Calculated properties

formula; system; theory; remark; calculated change in the band gap (undoped host with as many holes in jellium) [eV]; optical effective mass (undoped host with as many holes in jellium) [m_e]; unscreened plasma energy (undoped host with as many holes in jellium) [eV]
GaP:Ge (F-43m, [Ge] = 1.5×10²¹ cm⁻³, 6.25% of the P sublattice); periodic array of neutral dopants, at the undoped r2SCAN lattice, no spin-orbit coupling; LAK on r²SCAN geometries; the same calculation in HSE06 missed its lab check; 0.042; 0.514; 2.03